GGA-PBEsol predicts that Ti3Pt3Ge2Si (No. 44) (-0.8% equibiaxial strain in (001)) (remark: doubtful) has an effective mass of electrons of 0.50 m_0.
PET-OMat-S (machine-learned potential) predicts that HfNb2Si2C5 (No. 156) has a volume per atom of 13 Å³/atom.
r2SCAN meta-GGA predicts that VNbWRu3 (P4mm) (on the lattice of TaNbWRu3) has a mean NN distance of 2.647 Å and an average of the 12 shortest interatomic distances from the V site of 2.715 Å.
r2SCAN+D3(BJ) predicts that P8SeS5 (C2/m) has an average of the 6 shortest interatomic distances from the P site of 2.660 Å.